Nb14VPt (P4/mmm), neutral Vac_Nb center (site 4 of 5), supercell size: 32 atoms | r2SCAN | mean outward relaxation of the nearest neighbours around the defect: -0.108 Å | max. displacement of host atoms: 0.109 Å